With DFT-LDA, we obtain for RbPbF3 (Pm-3m) (under 2 GPa) a min. optical phonon freq. at Γ (imag. as negative) of -124.3 cm-1.
Calculations on MgAg2 (Immm) (under uniaxial strain of -2.25% in the [001] direction, other dimensions fixed) with PET-MAD-S 1.6 (machine-learned potential) yield a min. optical phonon freq. at Γ (imag. as negative) of 112.3 cm-1.
Calculations on Li2ZnTiH8 (P-1) with PET-OMat-S (machine-learned potential) (remark: doubtful: it relaxed to a cell whose proportions differ from the given one's by over 8%) yield a min. optical phonon freq. at Γ (imag. as negative) of -27.70 cm-1.
Calculations on Al2NP (P3m1) (+1% biaxial strain in the (0001) plane) with RPBE+D3 yield a min. optical phonon freq. at Γ (imag. as negative) of 143.2 cm-1.
With GFN1-xTB (tight binding), we obtain for SiGe7 (P-43m) (-1.6% biaxial strain in the (111) plane) a min. optical phonon freq. at Γ (imag. as negative) of 54.66 cm-1.
With PET-OMat-S (machine-learned potential), we obtain for RhAgCu2 (Pmm2) a min. optical phonon freq. at Γ (imag. as negative) of 88.65 cm-1.
With DFT (PBEsol), we obtain for SnSi5Ge6 (C2) (-1% (010) biaxial strain) a min. optical phonon freq. at Γ (imag. as negative) of 69.18 cm-1.
With BLYP, we obtain for SrBi2TiO6 (R32) a min. optical phonon freq. at Γ (imag. as negative) of -246.5 cm-1.